r2SCAN+rVV10 with HSE06 band edges gives S on Cd's site in Cd4Te3S (Pmn21) (site 2a at 0 0.83 0.46) (remark: further charges may be stable) a spectral width of the emission at T = 300 K (h⁺ capture, initial q = -2) of 0.27 eV.
DFT (r2SCAN) predicts that the (210) facet of CoSiTa (No. 62) (Si-terminated, with Ta beneath) has a work function of 4.67 eV.
r2SCAN with HSE06 band edges predicts that Hg-site Eu in Hg$_2$S$_3$Zn (No. 36) (in the growth that favours it most) has a defect formation energy at the valence band maximum (q = +1) of 0.56 eV, a defect formation energy at the valence band maximum (q = 0) of 0.78 eV and a defect formation energy at the valence band maximum (q = -1) of 2.95 eV.
r2SCAN+rVV10 predicts that the (010) facet of (H$_3$O)Al(H$_5$O$_2$)F$_5$·2H$_2$O (No. 7) (AlF$_4$-terminated, with 6 H beneath) has a Δz of surface Al (positive away from the slab center) of -0.14 Å.
r2SCAN with HSE06 band edges predicts that Ti-site Al in ordered Hf$_{0.875}$Ti$_{0.125}$O$_2$ (No. 1) has a photoluminescence linewidth at 300 K for recombination of a conduction-band electron with the defect in charge state 0 of 0.71 eV.
r2SCAN with HSE06 band edges gives Mg-site Li in Mg$_3$O$_8$V$_2$ (No. 166) (remark: further charges may be stable) a photoluminescence linewidth at 300 K for recombination of a conduction-band electron with the defect in charge state 0 of 0.66 eV.
r2SCAN with HSE06 band edges predicts that a substitutional In impurity in diamond-cubic Ge (No. 227) has a number of unpaired electrons (q = 0) of 1 and a number of unpaired electrons (q = -1) of 0.00.
DFT (r2SCAN) predicts that the (311) facet of half-Heusler DyPtSb (terminated by a half-occupied layer of Pt, with Sb beneath and, on the other side, terminated by a half-occupied layer of Pt, with Dy beneath) has a γ$_{avg}$ of 1.50 J/m2 and an average isotropic surface stress (positive = tensile) of 0.6 N/m.
hybrid DFT (HSE06) predicts that a pair made of B-site Si and an As antisite on the B site in cubic AsB (No. 216) has a charge-state transition level (0/1-) referenced to the VBM of 1.58 eV and a charge-state transition level (0/1-) under the CBM of 0.24 eV.
hybrid DFT (HSE06) predicts that Ge on Si's site next to interstitial H in beta-Si3N4 (P63/m) (remark: some electrons of Ge_Si–H_i(-3) may be the host's own) has an association energy (Ge$_{Si}^{2-}$ + H$_{i}^{1-}$ ⇌ (Ge$_{Si}$–H$_{i}$)$^{3-}$, isolated defects minus complex) of -0.86 eV.
DFT (r2SCAN) gives the (100) facet of tetragonal rutile O$_2$V (O-terminated, with V beneath) a work function of 5.97 eV. When O2V (P21/c) is measured, the work function is 4.81 eV.
DFT (r2SCAN) gives the (10$\bar{1}$0) facet of InN$_3$Zr$_4$ (No. 194) (terminated by In (out of InZr$_2$N$_2$), with 2 Zr (out of Zr$_4$N$_2$), 2 N (out of InZr$_2$N$_2$), InZr$_2$ (out of InZr$_2$N$_2$), Zr$_2$N$_2$ (out of Zr$_4$N$_2$), Zr$_2$N$_2$ (out of InZr$_2$N$_2$) and InZr$_2$N$_2$ beneath) a work function of 3.11 eV.